Computed values

Ba5Ca [Amm2], (010) surface plane, 6.4 Å thick layer | r²SCAN+SOC (remark: doubtful: the cells may differ in a second way, such as a distortion that only some of them made, so their differences needn't come from the stated change) | mean density of states in a window of roughly ±0.2 eV centred on EF: 1.706 states/eV per atom
V3Si2 [P4/mbm], (100) surface plane, 9.5 Å thick layer | DFT (r2SCAN) | mean density of states in a window of roughly ±0.2 eV centred on EF: 0.731 states/eV per atom
MnPt7Ge2 [I4/mmm] | hybrid DFT (HSE06) | mean density of states in a window of roughly ±0.2 eV centred on EF: 0.376 states/eV per atom | degree of spin polarisation around EF: -10.46 % | maximum site-projected spin moment: 4.441 μB
CuGeAsSe [R3m], (11-20) surface, 5.9 Å film | vdW-DF2 (remark: doubtful) | mean density of states in a window of roughly ±0.2 eV centred on EF: 0.479 states/eV per atom
AuCu2Sn3 [P-3m1], (10-10) surface plane, 7.3 Å thick layer | HSE12s | mean density of states in a window of roughly ±0.2 eV centred on EF: 0.451 states/eV per atom
BaSr, (001) film, about 10 Å thick | DFT (PBEsol) | mean density of states in a window of roughly ±0.2 eV centred on EF: 1.422 states/eV per atom
Mg8La [I4/mmm], (110) surface plane, 13.6 Å thick layer | optB88-vdW | mean density of states in a window of roughly ±0.2 eV centred on EF: 0.572 states/eV per atom
Mg4Ag5Bi [P4/mmm], (110) surface plane, 4.8 Å thick layer | HISS (remark: doubtful) | mean density of states in a window of roughly ±0.2 eV centred on EF: 0.341 states/eV per atom
TiNb3C2N2 [I4/mmm], (100) surface plane, 4.4 Å thick layer | DFT (r2SCAN) | mean density of states in a window of roughly ±0.2 eV centred on EF: 0.430 states/eV per atom
NbW8, (100) film, about 10 Å thick, with Ta for the outermost W | DFT (r2SCAN) (remark: doubtful) | mean density of states in a window of roughly ±0.2 eV centred on EF: 0.707 states/eV per atom
PtPb2 [I4/mcm], (100) surface plane, 7.0 Å thick layer | hybrid DFT (HSE06) (remark: doubtful) | mean density of states in a window of roughly ±0.2 eV centred on EF: 0.311 states/eV per atom
Ti2PS2 [R-3m], sheet, layer number N = 1 | DFT (LDA) | mean density of states in a window of roughly ±0.2 eV centred on EF: 0.474 states/eV per atom
CaCo2Sn2 [I4/mmm] | DFT (PBEsol) | mean density of states in a window of roughly ±0.2 eV centred on EF: 0.609 states/eV per atom
Sc3ZnGa3Ge2 [P-62m] | r²SCAN+D3(BJ) | mean density of states in a window of roughly ±0.2 eV centred on EF: 0.400 states/eV per atom
Pd3Zn2Al2 [R-3m], (0001) surface, 20.4 Å film | DFT (PBEsol) | mean density of states in a window of roughly ±0.2 eV centred on EF: 0.309 states/eV per atom
Ti3Sb [Pm-3m] | hybrid DFT (HSE06) | mean density of states in a window of roughly ±0.2 eV centred on EF: 0.758 states/eV per atom | average vF: 4.236 10⁵ m/s
NbF4 (niobium(IV) fluoride) [I4/mmm], sheet, 2-layer slab | rVV10 (remark: doubtful: the average over energy may be far from the value at the Fermi level itself, and can even change the other way) | mean density of states in a window of roughly ±0.2 eV centred on EF: 0.569 states/eV per atom
Mn2Co3Si [Cmmm], (010) surface plane, 11.9 Å thick layer | DFT (PBEsol) | mean density of states in a window of roughly ±0.2 eV centred on EF: 0.675 states/eV per atom | degree of spin polarisation around EF: 46.84 % | maximum site-projected spin moment: 3.447 μB
NbPtGe [Pnma], (001) surface, 15.0 Å film | DFT (r2SCAN) | mean density of states in a window of roughly ±0.2 eV centred on EF: 0.578 states/eV per atom
NbMo [P4/nmm] | DFT (LDA) | mean density of states in a window of roughly ±0.2 eV centred on EF: 0.639 states/eV per atom
PtPd8Sn2, (001) film, approximately 12 Å thick, indexed in the unit cell of the ordered structure | DFT (PBEsol) | mean density of states in a window of roughly ±0.2 eV centred on EF: 0.637 states/eV per atom
BaNbRhAs2 [I-4m2] | OFR2 | mean density of states in a window of roughly ±0.2 eV centred on EF: 0.812 states/eV per atom
Sc3RhCo2 [P4/mmm], (101) surface plane, 8.9 Å thick layer | DFT (r2SCAN) (remark: doubtful) | mean density of states in a window of roughly ±0.2 eV centred on EF: 0.422 states/eV per atom | degree of spin polarisation around EF: 24.42 %
V3Ga2 [P4/mbm], (100) surface plane, 13.0 Å thick layer | DFT (r2SCAN) | mean density of states in a window of roughly ±0.2 eV centred on EF: 0.743 states/eV per atom
FeRhAl2 [P4/mmm], (110) surface plane, 4.1 Å thick layer | BEEF-vdW | mean density of states in a window of roughly ±0.2 eV centred on EF: 0.547 states/eV per atom | degree of spin polarisation around EF: -8.35 % | maximum site-projected spin moment: 2.250 μB
BaCoSi2, (100) film, about 10 Å thick (on the ordered crystal's own axes) | HISS | mean density of states in a window of roughly ±0.2 eV centred on EF: 0.368 states/eV per atom
GdPdSb2 [P4/nmm] | hybrid DFT (HSE06) | mean density of states in a window of roughly ±0.2 eV centred on EF: 0.479 states/eV per atom | degree of spin polarisation around EF: -3.37 % | maximum site-projected spin moment: 7.126 μB
Ag4Sn [I4/m], (101) surface plane, 10.6 Å thick layer | DFT (LDA) | mean density of states in a window of roughly ±0.2 eV centred on EF: 0.297 states/eV per atom
YRe4Si2 [P42/mnm], (001) surface plane, 6.2 Å thick layer | DFT (r2SCAN) | mean density of states in a window of roughly ±0.2 eV centred on EF: 0.679 states/eV per atom
Hf2Ti4In3 [C2/m], (100) surface plane, 20.7 Å thick layer | vdW-DF-cx | mean density of states in a window of roughly ±0.2 eV centred on EF: 0.981 states/eV per atom
Pt3Ga [I4/mcm], (101) surface, 11.2 Å film | hybrid DFT (HSE06) | mean density of states in a window of roughly ±0.2 eV centred on EF: 0.432 states/eV per atom
Co4ZnGa3 [R-3m], (11-20) surface plane, 8.0 Å thick layer | hybrid DFT (HSE06) (remark: doubtful: the cells may be in different spin or electronic states, so their differences needn't come from the stated change) | mean density of states in a window of roughly ±0.2 eV centred on EF: 0.377 states/eV per atom